Calculated properties

formula, symmetry, case, method, remark, result
SnSi₂CGe₂, Cm, "(010) face, 5.5 Å thick layer", r2SCAN, -, average DOS within approximately ±0.2 eV of the Fermi level 0.282 states/eV per atom
SnInAg₂, -, "(010) surface slab, roughly 10 angstroms thick, using the ordered phase's crystallographic axes", LDA, -, average DOS within approximately ±0.2 eV of the Fermi level 0.392 states/eV per atom
AgAl₃, -, "(111) surface slab, ca. 9 Å thick", PBE, doubtful, average DOS within approximately ±0.2 eV of the Fermi level 0.360 states/eV per atom
Zr4CN, Cmmm, -, WC, -, average DOS within approximately ±0.2 eV of the Fermi level 0.631 states/eV per atom
Co₂PdPt, Pmmm, "(110) face, 6.5 Å thick layer", PBE, -, average DOS within approximately ±0.2 eV of the Fermi level 1.181 states/eV per atom; DOS spin polarization near EF -69.98 %; maximum spin magnetic moment on a single atom 2.064 μB
Au2In3Sn, R-3m, "(10-11) surface, 4.0 Å film", PBEsol, -, average DOS within approximately ±0.2 eV of the Fermi level 0.593 states/eV per atom
ordered Hf₀.₅Ti₀.₅Si, -, "(010) surface slab, approximately 10 Å thick, indexed in the ordered unit cell, with Zr on the outermost Hf sites", PBE, -, average DOS within approximately ±0.2 eV of the Fermi level 0.643 states/eV per atom; DOS spin polarization near EF -6.34 %; maximum spin magnetic moment on a single atom 0.171 μB
MoN, P6₃/mmc, "(112̄0) face, 7.2 Å thick layer", AM05, -, average DOS within approximately ±0.2 eV of the Fermi level 0.601 states/eV per atom
L10 ZnNi, P4/mmm, "(110) face, 7.7 Å thick layer", PBE, -, average DOS within approximately ±0.2 eV of the Fermi level 0.484 states/eV per atom
NiGe, -, "(100) surface slab, around 8 angstroms thick, outermost germanium swapped out for aluminum", LDA, -, average DOS within approximately ±0.2 eV of the Fermi level 0.546 states/eV per atom
TiSi₂, -, "(001) surface slab, around 11 angstroms thick, outermost titanium swapped out for zirconium", PBE, -, average DOS within approximately ±0.2 eV of the Fermi level 0.479 states/eV per atom
CdSe, Fm-3m, "(001) surface, 8.5 Å film", PBEsol, -, average DOS within approximately ±0.2 eV of the Fermi level 0.182 states/eV per atom
ordered NiGe₀.₅Si₀.₅, P2₁/m, "(010) face, 8.4 Å thick layer", PBEsol, -, average DOS within approximately ±0.2 eV of the Fermi level 0.446 states/eV per atom
Ni2GaBi, Pmc21, "(010) surface, 6.0 Å film", RPBE, -, average DOS within approximately ±0.2 eV of the Fermi level 0.636 states/eV per atom
Al₆Co, -, "(001) surface slab, around 13 angstroms thick, outermost aluminum swapped out for copper", r2SCAN, -, average DOS within approximately ±0.2 eV of the Fermi level 0.386 states/eV per atom
TaB2, -, "(11-20) film, about 9 Å thick, with Mo for the outermost Ta", PBEsol, -, average DOS within approximately ±0.2 eV of the Fermi level 0.464 states/eV per atom
Ga₂CaC₂, P2/m, -, PBE, -, average DOS within approximately ±0.2 eV of the Fermi level 0.329 states/eV per atom
TiGeSi, F222, "(110) face, 4.3 Å thick layer", PBE, -, average DOS within approximately ±0.2 eV of the Fermi level 0.535 states/eV per atom
NiCo₂Si₆, Immm, "(100) face, 7.5 Å thick layer", LDA, -, average DOS within approximately ±0.2 eV of the Fermi level 0.529 states/eV per atom
AlCuNi₂, Pmm2, "(110) face, 8.3 Å thick layer", r2SCAN, -, average DOS within approximately ±0.2 eV of the Fermi level 0.602 states/eV per atom
211 MAX phase AlV₂C, -, "(112̄0) face, 7.2 Å thick layer", PBEsol, -, average DOS within approximately ±0.2 eV of the Fermi level 0.740 states/eV per atom
Au₃Na₂, -, "(100) surface slab, around 7 angstroms thick, outermost gold swapped out for silver", PBE, doubtful, average DOS within approximately ±0.2 eV of the Fermi level 0.329 states/eV per atom
InB₂P₃, Imm2, "(100) face, 5.1 Å thick layer", LDA, doubtful, average DOS within approximately ±0.2 eV of the Fermi level 0.209 states/eV per atom
NiPdGeSi, Pmm2, "(110) face, 9.4 Å thick layer", PBEsol, -, average DOS within approximately ±0.2 eV of the Fermi level 0.285 states/eV per atom